DFT results

r2SCAN predicts that B migration by the interstitial mechanism in AuAl2 (space group Fm-3m) (at rest B takes a site of Au and pushes that atom out, at the highest saddle for diffusion in three dimensions, B next to 6 Al and 2 Au) has a QTAIM atomic charge q(B) of -1.24 e and a B Bader volume of 15.2 Å³.